r²SCAN gives a (021)-oriented surface of SnRhMg3 (Cmcm) a surface energy of 0.96 J/m².
r²SCAN gives Ag8Al7TaO16 (P-3m1) a density of 6.62 g/cm³, an energy above competing phases of 158 meV/atom, a cohesive energy of 5.25 eV/atom and a states at Fermi level of 0.16 per eV per atom.
r²SCAN+rVV10 predicts that GeMoO2 (R-3m) has a formation energy of -1.34 eV per atom.
PBEsol gives SnTa8 (I4/mmm) a density of 16.01 g/cm³, an energy above competing phases of 49 meV/atom and a states at Fermi level of 1.01 per eV per atom.
r²SCAN predicts that SnCdRb2Te4 (I-42m) has a density of 5.07 g/cm³, an energy above competing phases of -26 meV/atom and a cohesive energy of 2.67 eV/atom.
r²SCAN gives Ag9Mg3Ca2 (C222) a shear modulus of 22 GPa and a Young's modulus of 61 GPa.
r²SCAN gives a neutral Se vacancy in Sc3Te2Se (C2/m) (Se-rich) a formation energy of 4.08 eV.
r²SCAN predicts that η-Hf3N2 has a bulk modulus of 223 GPa.
HSE06 predicts that ε-silver vanadium oxide has a calculated least direct gap of 2.11 eV.
r²SCAN gives TaSc16Bi15S48 (R3) a shear modulus of 27 GPa and a Young's modulus of 71 GPa.
HSE06 predicts that Ba2Zn2P2O11Te (P2_1/c) has a calculated band gap of 5.63 eV.
r²SCAN predicts that a (11-22)-oriented surface of Ta6CN2 (P-31m) has a surface energy of 3.22 J/m².
r²SCAN predicts that the (100) surface of Sr2FeN2 (P-1) (remark: may be polar) has a surface energy of 0.79 J/m².
r²SCAN, at 0 K, by one route gives SrBi2O6 (P-31m) a spontaneous polarisation of 0 μC/cm².
r²SCAN, from the Fermi surface predicts that Fe3CoAl4 (P4/mmm) has a mean plasma frequency of 2.74 eV.
r²SCAN+rVV10 predicts that antimonselite (antimony(III) selenide) has a density of 5.74 g/cm³, an energy above competing phases of -51 meV/atom and a cohesive energy of 3.03 eV/atom. When it is measured, the density is 5.81 g/cm³ (orthorhombic, 298 K) and the cohesive energy is 2.82 eV per atom (heats of formation).